Calculated properties

With HSE, we obtain for Zn$_{3}$Al$_{3}$Sb$_{2}$AsSe$_{3}$ [Cm, No. 8] an energy relative to the composition-weighted average of ZnAlAsSe and ZnAlSbSe in their R3m forms of 1.423 meV per atom.